Calculated properties

MS-B86bl gives Sb₂SnTeSe₄ (P1, #1) an average electron effective mass of 0.84 m_e. PBEsol gives NaLiZnSe₂(110) surface (C2/m, #12) (11.4 Å film) a calculated minimum direct band gap of 1.885 eV. HSE06 gives In substituting for Ti in Ti2GaN (P63/mmc) (1 in 16) a substitution energy E_sub of 4.2 eV. optPBE-vdW predicts that a neutral Fe-on-Rh antisite (site 4 of 5) in MoFeRh14 (P4/mmm) (32-atom cell) has a D(E) averaged from about 0.4 eV below to about 0.4 eV above E_F of 1.259 states/eV per atom, a spin polarization near E_F of 2.14 % and a max. atomic spin moment m_s of 2.855 μ_B. rev-vdW-DF2 predicts that ordered Cd₀.₄Hg₀.₄Zn₀.₂S (I4̄m2, #119) has an average electron effective mass of 0.06 m_e. r2SCAN predicts that a Mn_{Fe}⁰ center (site 2 of 5) in MnFe₈Pt₂Pd (Pm, #6) (24-atom cell, from the pure elements) (remark: not the ground state; doubtful: it includes the strain energy of another functional's geometry) has a defect formation energy of -0.2 eV. optB88-vdW gives a Sb_{Sn} center (site 1 of 4) in Ba₂Ga₃Sn₅ (C222, #21) (1 in 15) (remark: doubtful: it includes the strain energy of another functional's geometry) a substitution energy E_sub of -0.2 eV. r2SCAN predicts that a W_{Ta} center (site 1 of 2) in Ta₂TiSiC₄ (P3m1, #156) (1 in 8) has a unit-cell edge length a of 3.279 angstrom, a cell length c of 11.04 angstrom, an avg. dopant–NN distance (4 neighbors) of 2.005 angstrom and a relative change in volume per atom of -0.642 %. HSE06 predicts that N substituting for S in a sheet of TaS2 (4.17% N) has a work function Φ of 5.4 eV. LDA predicts that a V_{Ta}⁰ center (site 1 of 2) in CrTiTaC₃ (Cm, #8) (24-atom cell) has a D(E) averaged from about 0.4 eV below to about 0.4 eV above E_F of 0.430 states/eV per atom, a M_tot per cell of 0.001 μ_B and a max. atomic spin moment m_s of 0.001 μ_B. r2SCAN predicts that Pt3Pd2Cu (P-3m1) has a unit-cell edge length a of 2.745 angstrom, a cell length c of 13.45 angstrom, a ρ of 16.29 g/cm^3, an average nearest-neighbor distance of 2.687 angstrom and a shortest nearest-neighbor distance of 2.628 angstrom. PBEsol gives a V_{Nb}⁰ center in Ba₃Nb₄O₁₂ (Im3̄m, #229) (38-atom cell) a D(E) averaged from about 0.4 eV below to about 0.4 eV above E_F of 0.224 states/eV per atom. PBEsol gives CrIrGa₂ (Fm3̄m, #225) (remark: without LO-TO splitting) a maximum zone-center phonon frequency (no LO-TO splitting) of 232 cm^-1. HSEsol predicts that SrTiNiAs₂(100) surface (I4̄m2, #119) (3.9 Å film) has a calculated minimum direct band gap of 1.361 eV. r2SCAN predicts that ordered In₀.₅Al₀.₅ScO₃ (Cm, #8) has an average nearest-neighbor distance around Sc (CN = 6) of 2.147 angstrom and an average nearest-neighbor distance around Al (CN = 6) of 2.001 angstrom. PET-MAD-S 1.6 (machine-learned potential) gives ordered PtNi₂Al₂.₅Ga₀.₅ (I4mm, #107) (close pair) an E_int of the pair (< 0 for attraction) of 0.163 eV.